Simulation summary

amorphous SiO2 with a methylated surface, used as a model of SiOCH, having 2.8 Si-CH3 and 1.4 OH per square nanometer, reaction C-H* + RuO4 → C-(RuO4·H)* at a full inhibitor layer of (dimethylamino)trimethylsilane (bound by SiMe3(NMe2) + H* → SiC3H9* + C2H7N; 0.7 per nm²), 1.45 nm² of surface per supercell
functional: rev-vdW-DF2//r²SCAN+rVV10
remark: not checked against measurements; one patch of a glass that a learned potential made; the slab may have a lower form
transition-state energy relative to the separated reactants: 0.84 eV
activation energy E_a referenced to the adsorbed state: 1.32 eV
shift of the transition-state energy by the inhibitor, inhibited less uninhibited surface, each at its best site: 0.02 eV
reaction energy before product desorption, relative to the separated reactants: -0.58 eV

gas-phase reaction AlH2(iPr) → AlH3 + propene
functional: transition-state theory on PBE0-D3(BJ)
remark: not checked against measurements; the saddle lies below the separated products
log10 k∞ (s⁻¹) at 200 °C: 0.7
log10 k∞ (s⁻¹) at 300 °C: 2.8
log10 k∞ (s⁻¹) at 400 °C: 4.3

wurtzite GaN with Li on 16.7% of the cation sites and Nb on 16.7% of the cation sites, stress-free, one quasi-random Ga32Li8Nb8N48 cell, single domain
functional: r²SCAN
remark: not checked against measurements; the gap is narrow, which makes responses unsure
e33: 0.89 C/m2
e31: -0.35 C/m2
e15: -0.18 C/m2
e31,f: -0.72 C/m2

gas-phase dissociative ionization e⁻ + SiH3CH2SiH2Me → SiH3CHSiH2CH3⁺ (rearranged) + H + 2 e⁻, parent molecule: 1,3-disilabutane
functional: ωB97M-V//ωB97X-D3(BJ)
remark: not checked against measurements
thermochemical threshold at 0 K: 10.09 eV

P21/c monoclinic phase of HfO2 with La dopants on 12.5% of cation sites and Nb co-dopants on 12.5%, zero stress, one Hf24La4Nb4O64 special quasirandom structure (SQS)
functional: HSE
remark: not checked against measurements
shortest pseudocubic lattice parameter: 5.192 angstrom
intermediate pseudo-cubic cell parameter: 5.217 angstrom
longest pseudocubic lattice constant: 5.401 angstrom

SiHBr3 adsorbed on W(110)
functional: rev-vdW-DF2
remark: this method missed its lab check; some starts fell apart, so it may be short-lived
surface binding energy of the adsorbate, E_b (negative if bound): -0.93 eV
reaction energy to form it from the gases HBr, SiH4 and H2: -3.22 eV

one strontium atom on an unsupported, defect-free monolayer of 1T-HfSe2, at the site where it adsorbs
functional: r²SCAN+rVV10
remark: this method missed its lab check
out-of-plane distance from the center plane of the sheet: 3.34 angstrom

clean Ru(0001), reaction HfCp(OMe)3 → C8H13HfO3* + H* (by C-H scission; HfCp(OMe)3 = (cyclopentadienyl)trimethoxohafnium), 1.01 nm² of surface per supercell
functional: optB88-vdW//r²SCAN+rVV10
remark: not checked against measurements
reaction energy before product desorption, relative to the separated reactants: -2.36 eV

B–Hg pair (neutral atoms, isolated), lowest state found, impact parameter b = 0, vs. E_cm
functional: scalar-relativistic MP2
remark: not checked against measurements
closest-approach distance at 1000 eV: 0.4314 angstrom
closest-approach distance at 3000 eV: 0.2817 angstrom

amorphous In-Ga-Zn oxide (In:Ga:Zn = 3:2:1), In atom (neighbours O at 2.08, 2.13, 2.21, 2.21 and 2.27 Å; nearest metal Zn at 3.30 Å; 5.21 Å from the defect) at an O vacancy holding two H (charge +1; as H2; the missing O was bonded to 2 In, 1 Ga and 1 Zn; nearest metals Ga at 2.0 Å, Zn at 2.6 Å, In at 2.8 Å, In at 3.1 Å and In at 3.6 Å)
functional: r²SCAN
remark: not checked against measurements; a learned potential made the glass; it may ionize in a larger cell; this method's Ga and In couplings were 30 to 70% too small in two measured radicals; the isotropic part lacks core polarization; this form is never the stable one in HSE06
¹¹⁵In hyperfine tensor average (A_xx + A_yy + A_zz)/3: 451 MHz
principal hyperfine parameter A_ii of ¹¹⁵In (smallest in magnitude): 444 MHz
second-strongest principal hyperfine coupling to the indium-115 nucleus: 445 MHz
principal value of A(¹¹⁵In) with the largest magnitude: 463 MHz

beta-N4Si3 [P6_3/m], oxygen–magnesium defect pair (O_i–Mg_Si), charge -2, atom: Mg with 4 N at 1.94 to 2.02 Å and 1 O at 2.04 Å, part of the defect
functional: r²SCAN
Mg Bader charge q (ground state): 1.62 e

bixbyite In2O3, indium-site iridium, charge-state-specific ground-state geometry
functional: r²SCAN
remark: the supercell may bias an open shell's anisotropy; not checked against measurements
algebraically smallest eigenvalue of P_ij, the elastic dipole tensor, in the +1 charge state with E_F at the valence-band edge (positive if the crystal expands): -6.0 eV
intermediate principal value of the force dipole tensor (elastic dipole, positive for dilation of the crystal) in the +1 charge state, E_F at the valence band top: -5.7 eV
P_max(q = +1, E_F = E_VBM), largest eigenvalue of the elastic dipole tensor (positive = expansion): -4.3 eV

gaseous RuCl2(NH2)⁺, triplet, cation of: amidodichlororuthenium
functional: ωB97M-V//ωB97X-D3(BJ)
E_el(quintet) − E_el(triplet): 0.37 eV

amorphous In-Ga-O with In:Ga = 1:1, In atom (neighbours O at 2.08, 2.10, 2.20, 2.21, 2.24 and 2.35 Å; nearest metal In at 3.15 Å; 4.95 Å from the defect) at an O vacancy (charge +1; the missing O was bonded to 3 Ga; nearest metals Ga at 1.9 Å, Ga at 2.2 Å, Ga at 2.2 Å, Ga at 3.3 Å and In at 3.3 Å)
functional: HSE06 on r²SCAN geometries
remark: not checked against measurements; a learned potential made the glass; it may ionize in a larger cell; this method's Ga and In couplings were 30 to 70% too small in two measured radicals; the isotropic part lacks core polarization; this form is never the stable one in HSE06
¹¹⁵In hyperfine tensor average (A_xx + A_yy + A_zz)/3: 131 MHz
principal hyperfine parameter A_ii of ¹¹⁵In (smallest in magnitude): 127 MHz
second-strongest principal hyperfine coupling to the indium-115 nucleus: 128 MHz
principal value of A(¹¹⁵In) with the largest magnitude: 138 MHz

amorphous In-Ga-Zn oxide (In:Ga:Zn = 2:1:2), O atom (bonded to 2 In, 1 Ga and 1 Zn; 3.55 Å from the defect) at interstitial H (charge +1; as a hydroxyl; nearest metals Ga at 2.3 Å, Ga at 2.3 Å, Zn at 2.7 Å, In at 2.8 Å and Zn at 3.0 Å)
functional: HSE06 on r²SCAN geometries
remark: such values missed their lab check; a learned potential made the glass
¹⁷O NMR quadrupolar coupling parameter C_Q: 2.86 MHz

hydroxylated monoclinic HfO2(-111), with 2.3 terminal OH and 2.3 bridging OH per nm², reaction O-H* + SiMe3(OEt) → O-SiMe3* + EtOH (first ligand exchange), 1.31 nm² cell
functional: RPBE//r²SCAN+rVV10
remark: not checked against measurements; other bonds change too
ΔE_rxn from the separated reactants to the separated products: 0.39 eV
reaction energy from separated reactants to adsorbed products, before desorption: 0.77 eV
E_des (product): -0.38 eV

aluminum adatom on the L1_2-type Al3Li(111) face terminated by both aluminum and lithium, lowest-energy displacement pattern found for the top atoms in the termination's own unit cell
functional: RPBE
remark: not checked against measurements; its lowest form is Al on Li's site plus Li adatom; this form of the face wouldn't be stable in equilibrium
effective formation energy with chemical potentials set by the stoichiometric bulk crystal at 300 °C: 0.43 eV

loss of NH2⁺ from gaseous WF(NH2)⁺ to leave neutral WF
functional: ωB97M-V//ωB97X-D3(BJ)
remark: not checked against measurements
dissociation energy at 0 K: 8.13 eV

Si, indium–gold defect pair (In_Si–Au_Si), spin-polarized, total moment 1 μB at charge state -1 and 0 μB at charge state -2
functional: DD-r²SCAN
remark: such values missed their lab check
E(q = -1, R_eq of q = -2) − E(q = -1, R_eq of q = -1): 0.13 eV
Huang–Rhys factor in charge state -1, starting from the geometry of charge state -2: 8.8
effective phonon frequency ħΩ for charge state -1 in the -1/-2 configuration coordinate diagram: 14 meV
E(q = -2, R_eq of q = -1) − E(q = -2, R_eq of q = -2): 0.12 eV
Huang–Rhys factor in charge state -2, starting from the geometry of charge state -1: 8.8
effective phonon frequency ħΩ for charge state -2 in the -1/-2 configuration coordinate diagram: 14 meV

In-Ga-Zn oxide (amorphous, 3:1:1 metal atomic ratio), Zn atom (bonded to 4 O; 2.95 Å from the defect) at interstitial H (charge -1; as H on metal; nearest metals In at 1.9 Å, In at 1.9 Å, Ga at 2.7 Å, Zn at 3.0 Å and Zn at 3.0 Å)
functional: HSE06 on r²SCAN geometries
remark: such values missed their lab check; a learned potential made the glass; usually not the lowest form at this charge; includes a lasting rearrangement of the glass
nuclear quadrupole coupling constant C_Q of ⁶⁷Zn: 15.2 MHz

a 4-atom Mn cluster on Cu(111), lowest form found, unreacted with the surface
functional: r²SCAN+rVV10
remark: this method missed its lab check
−E_form per atom of the adsorbed cluster, relative to isolated adatoms (positive = stable): 0.15 eV
single-atom removal energy, referenced to an isolated adatom on the surface: 0.26 eV
E_b/n relative to isolated gas-phase atoms (positive = bound): 2.86 eV
ΔE of fission into supported clusters of size 2 and 2: 0.59 eV

reaction Me-amd* → CH3NC(CH3)NCH2* + H* on Al/Ir-terminated IrAl(110), Me-amd: N,N'-dimethylacetamidinate
functional: rev-vdW-DF2
remark: this method missed its lab check
forward barrier E_a,fwd, referenced to the adsorbed reactant: 0.67 eV

clean Ir(111), C atom (in C14H17Ru; bonded to 2 H and 2 C; one of 2 alike) of the adsorbed product of the step Ru(EtCp)2 → C14H17Ru* + H* (Ru(EtCp)2 dissociates at a C-H bond of an ethyl's CH3), θ = 0.98 nm⁻²
functional: RPBE ΔSCF on r²SCAN+rVV10 geometries
remark: its lab check passed, but had no case like this; the product may have lower forms
carbon 1s electron binding energy below the Fermi level after calibration against a single experimental peak: 284.47 eV

Fd-3m Si_(1−x)Ga_x with x = 0.781% (3.9×10²⁰ substitutional Ga atoms per cm³), periodic neutral impurities, r2SCAN lattice of the undoped host, spin-orbit coupling neglected
functional: r²SCAN
remark: not checked against measurements
doped-to-undoped band velocity ratio at the Fermi surface, corrected for supercell band folding: 0.97
Bloch character of the unfolded band at the Fermi energy: 90 %
Ga character of the band at the Fermi surface: 4.6 %
band weight on replaced host atom (undoped, at FS): 0.8 %

Si(OSiH3)3–CH3 molecule in water, prior to attack on the bond marked by the dash
functional: ωB97M-V/SMD//B3LYP-D4
Si–C(leaving group) Wiberg bond index: 0.82
IAO atomic charge at the Si centre: 1.84 e
intrinsic atomic orbital (IAO) charge of the departing carbon: -0.93 e
ε_HOMO: -10.901 eV
energy of the lowest unoccupied molecular orbital (which may be diffuse): 0.839 eV

Si2Ti [Fddd], phosphorus atoms randomly occupying silicon lattice sites, 2.9 defects per 100 lattice sites, i.e. 4% of the Si sublattice
functional: GGA-PBEsol
typical P–P NN distance: 4.78 angstrom
typical interatomic distance from phosphorus to the closest titanium atom: 2.48 angstrom
typical interatomic distance from phosphorus to the closest silicon atom: 2.51 angstrom
typical Ti–Ti NN distance: 3.16 angstrom
typical interatomic distance from titanium to the closest silicon atom: 2.53 angstrom
typical Si–Si NN distance: 2.51 angstrom

acid hydrolysis of the Ge–O bond in the GeO2 cluster model GeCl3-OGeH3 by aqueous H3O⁺, extra explicit waters: 3, etchant: 1 M, mechanism: associative
functional: PBE0-D3(BJ)/SMD//B3LYP-D4
remark: this method missed its lab check
Gibbs free energy of activation ΔG‡ at 25 °C for the greatest climb from the reactants or any previously reached minimum: 68.8 kJ mol⁻¹
log10(k_Eyring/s⁻¹) per bond at 25 °C with 1 mol/L etchant: 0.7

gas-phase reaction Cu(hfac)2 → Cu(CF3C(O)CHCO)(hfac) + CF3, hfac: hexafluoroacetylacetonate
functional: r²SCAN-D4//PBE0-D3(BJ)
remark: not checked against measurements
ΔH_r(T = 298 K): 306.0 kJ mol⁻¹

A-La2O3, oxygen–lanthanum divacancy (V_O–V_La), charge -2, spin 1/2, on the O site with 4 La at a mean 2.39 Å, about Cs symmetry, nucleus: La with 7 O at 2.36 to 2.75 Å, 5.51 Å from the atom with the most spin
functional: r²SCAN on HSE06 geometries
Voronoi spin population of the atom: 0.001 electrons

gas-phase dissociation LaCl3(NCMe) → LaCl2(NCMe) + Cl, NCMe: acetonitrile
functional: r²SCAN-D4//ωB97X-D3(BJ)
remark: not checked against measurements
bond dissociation energy at 0 K: 4.90 eV

ferroelectric t-KNbO3(001) (P4mm) between (001)-oriented aluminum plates with no voltage across them, 16 cation planes thick, ending in NbO2 below and KO above, fcc Al strained to fit the film, abrupt single-domain model, polarized away from the top interface
functional: r²SCAN+rVV10
remark: not checked against measurements; an electrode reconstructed
out-of-plane strain ε_33 at the film's midplane (reference: bulk at the same in-plane lattice): -0.7 %

scission of the Si-N bond of Si(NH2)2(OH)-NHSiH3 (a Si3N4 model cluster) by OH⁻ in aqueous solution, no further explicit waters, etchant at 1 mol/L, associative path
functional: LC-ωPBE-D3(BJ)/SMD//B3LYP-D4
remark: this method missed its lab check; with so few waters the separated reactants lie too high, so the etchant seems too reactive; ωB97M-V's Si-N barriers are far below those from measured etch rates
Gibbs free energy of activation ΔG‡ at 25 °C for the greatest climb from the reactants or any previously reached minimum: 77.6 kJ mol⁻¹
log10(k_Eyring/s⁻¹) per bond at 25 °C with 1 mol/L etchant: -0.8